Calculations on neutral antisite Zr on the Ag sublattice in ScZrIrAg (#216) (32-atom host supercell, chemical potentials taken from the elemental phases) with PET-OMAD-S (machine-learned potential) yield an E_f of 0.5 eV.

Calculations on MgAgBi (#129) with r2SCAN+D3(BJ) yield a computed band gap of 0.0 eV.

Calculations on neutral antisite Sc on the In sublattice in Sc4Pd2AgIn (#166) (32-atom host supercell, chemical potentials taken from the elemental phases) with HSE06 (remark: doubtful: it includes the strain energy of another functional's geometry) yield an E_f of 1.7 eV.

With SG4, we obtain for V3Cr(110) (#123) (thickness t = 8.2 Å) an E_vac − EF of 4.7 eV.